DFT results

## gaseous GeH(GeH3), name: (germyl)hydridogermanium
ωB97X-D3(BJ) results
Hirshfeld charge on the central germanium: 0.17 e
net Hirshfeld charge on the single-atom hydrogen ligand of the central germanium: -0.09 e
Hirshfeld charge on the germyl ligand: -0.08 e

## gaseous Ge2H6⁺, doublet, cation of: digermane
ωB97X-D3(BJ) results
Hirshfeld charge on the central germanium: 0.46 e
Hirshfeld partial charge of each terminal H ligand at the Ge center: 0.01 e
Hirshfeld charge on the germyl ligand: 0.50 e
Hirshfeld spin population on the central Ge atom: 0.42
Hirshfeld spin population on each terminal H atom bonded to the central Ge: 0.03
Hirshfeld spin population on the germyl ligand: 0.50